Computed values

[PBE0-D3(BJ)/SMD//B3LYP-D4] Si-C bond-breaking step in wet etching of low-k SiCOH (modeled by the SiF3-CH3 cluster) by H3PO4 in water, 3 further explicit waters, etchant at 1 mol/L, associative path (remark: this method missed its lab check): Δ‡G at 25 °C (greatest increase from the reactants or any preceding local minimum) = 154.4 kJ/mol, common logarithm of the transition-state theory (TST) rate per bond per second in 1 molar etchant at 25 °C = -14.3